Relaxed structures from a DFT study of these cases:
- bulk tetragonal (P4mm) PbTiO3; stress-free
- bulk fcc Cu; stress-free
- a shorted capacitor of tetragonal (P4mm) PbTiO3 (001) between Cu(001) electrodes; 16 cation planes thick, ending in TiO2 below and PbO above, fcc Cu strained to fit the film, abrupt single-domain model

They can include metastable forms, forms that only their symmetry keeps from distorting, and reference structures, such as a clean host or a free molecule. Many lattices were held, and may come from another functional. Learned potentials proposed many of the starting structures, and made any amorphous part.

A periodic stack of film and electrode (12 Cu, 24 O, 8 Pb and 8 Ti atoms), relaxed in r2SCAN+rVV10 with its third lattice vector free:
52
Lattice="3.8785 0 0 0 3.8785 0 0 0 43.5201" pbc="T T T"
Pb 0 0 -0.004
O 1.939 0 1.644
O 0 1.939 1.644
Ti 1.939 1.939 1.955
O 1.939 1.939 3.741
Pb 0 0 4.146
O 1.939 0 5.782
O 0 1.939 5.782
Ti 1.939 1.939 6.088
O 1.939 1.939 7.875
Pb 0 0 8.282
O 1.939 0 9.918
O 0 1.939 9.918
Ti 1.939 1.939 10.224
O 1.939 1.939 12.011
Pb 0 0 12.419
O 1.939 0 14.055
O 0 1.939 14.055
Ti 1.939 1.939 14.361
O 1.939 1.939 16.147
Pb 0 0 16.554
O 1.939 0 18.19
O 0 1.939 18.19
Ti 1.939 1.939 18.496
O 1.939 1.939 20.282
Pb 0 0 20.689
O 1.939 0 22.325
O 0 1.939 22.325
Ti 1.939 1.939 22.631
O 1.939 1.939 24.418
Pb 0 0 24.826
O 1.939 0 26.461
O 0 1.939 26.461
Ti 1.939 1.939 26.773
O 1.939 1.939 28.573
Pb 0 0 28.962
Cu 1.939 1.939 31.346
Cu 0 0 31.533
Cu 1.939 0 32.964
Cu 0 1.939 32.964
Cu 0 0 34.515
Cu 1.939 1.939 34.517
Cu 1.939 0 36.047
Cu 0 1.939 36.047
Cu 0 0 37.571
Cu 1.939 1.939 37.579
Cu 1.939 0 39.118
Cu 0 1.939 39.118
O 1.939 0 41.036
O 0 1.939 41.036
Ti 1.939 1.939 41.371
O 1.939 1.939 43.146

A periodic stack of film and electrode (12 Cu, 24 O, 8 Pb and 8 Ti atoms), relaxed in r2SCAN+rVV10 with its third lattice vector free:
52
Lattice="3.8785 0 0 0 3.8785 0 0 0 43.3192" pbc="T T T"
O 1.939 1.939 0.225
Ti 1.939 1.939 2.028
O 1.939 0 2.33
O 0 1.939 2.33
Pb 0 0 3.972
O 1.939 1.939 4.36
Ti 1.939 1.939 6.151
O 1.939 0 6.445
O 0 1.939 6.445
Pb 0 0 8.088
O 1.939 1.939 8.475
Ti 1.939 1.939 10.266
O 1.939 0 10.56
O 0 1.939 10.56
Pb 0 0 12.203
O 1.939 1.939 12.59
Ti 1.939 1.939 14.38
O 1.939 0 14.675
O 0 1.939 14.675
Pb 0 0 16.317
O 1.939 1.939 16.705
Ti 1.939 1.939 18.495
O 1.939 0 18.79
O 0 1.939 18.79
Pb 0 0 20.431
O 1.939 1.939 20.818
Ti 1.939 1.939 22.608
O 1.939 0 22.902
O 0 1.939 22.902
Pb 0 0 24.545
O 1.939 1.939 24.93
Ti 1.939 1.939 26.72
O 1.939 0 27.021
O 0 1.939 27.021
Pb 0 0 28.677
O 1.939 1.939 29.03
Ti 1.939 1.939 30.807
O 1.939 0 31.133
O 0 1.939 31.133
Cu 1.939 0 33.054
Cu 0 1.939 33.054
Cu 0 0 34.598
Cu 1.939 1.939 34.589
Cu 1.939 0 36.117
Cu 0 1.939 36.117
Cu 0 0 37.644
Cu 1.939 1.939 37.642
Cu 1.939 0 39.193
Cu 0 1.939 39.193
Cu 0 0 40.616
Cu 1.939 1.939 40.813
Pb 0 0 43.182
